## W4Nb3 (space group #139)
DFT (r2SCAN) results
density ρ: 14.43 g/cc
average nearest-neighbor distance: 2.770 angstrom
a: 3.215 angstrom
c-axis lattice parameter: 22.59 angstrom
⟨dNN⟩ (W site, 8-fold coordination): 2.781 angstrom

## titanium dioxide (space group #227)
DFT (r2SCAN) results
density ρ: 3.634 g/cc
average nearest-neighbor distance: 1.966 angstrom
a: 8.359 angstrom
⟨dNN⟩ (O site, 3-fold coordination): 1.966 angstrom
experiment: TiO2 (rutile, P42/mnm): density = 4.26 g/cm³ (white pigment)

## Sc4In2CN (space group #164)
DFT (PBEsol) results
density ρ: 5.207 g/cc
average nearest-neighbor distance: 2.466 angstrom
a: 3.274 angstrom
c-axis lattice parameter: 14.96 angstrom
⟨dNN⟩ (In site, 12-fold coordination): 3.218 angstrom

## In4Bi3Se (space group #121)
DFT (r2SCAN) results
density ρ: 6.443 g/cc
average nearest-neighbor distance: 2.849 angstrom
a: 6.726 angstrom
c-axis lattice parameter: 13.28 angstrom
average distance between Bi and its 4 nearest neighbours: 2.936 angstrom

## Zn2GeSiSb3As (space group #1)
DFT (r2SCAN) results
density ρ: 5.286 g/cc
average nearest-neighbor distance: 2.497 angstrom
a: 5.969 angstrom
cell parameter along the b axis: 5.993 angstrom
c-axis lattice parameter: 7.232 angstrom
average distance between As and its 4 nearest neighbours: 2.452 angstrom

## RhAl3 (space group #223)
DFT (r2SCAN) results
density ρ: 5.281 g/cc
average nearest-neighbor distance: 2.508 angstrom
a: 4.872 angstrom
⟨dNN⟩ (Rh site, 12-fold coordination): 2.723 angstrom

## KNaAu2S2 (space group #38)
DFT (r2SCAN) results
density ρ: 5.623 g/cc
average nearest-neighbor distance: 2.563 angstrom
a: 6.580 angstrom
cell parameter along the b axis: 6.004 angstrom
c-axis lattice parameter: 7.776 angstrom
⟨dNN⟩ (S site, 2-fold coordination): 2.320 angstrom

## Al7P5As2 (space group R3m)
DFT (r2SCAN) results
density ρ: 2.762 g/cc
average nearest-neighbor distance: 2.385 angstrom
a: 3.914 angstrom
c-axis lattice parameter: 67.11 angstrom
⟨dNN⟩ (Al site, 4-fold coordination): 2.397 angstrom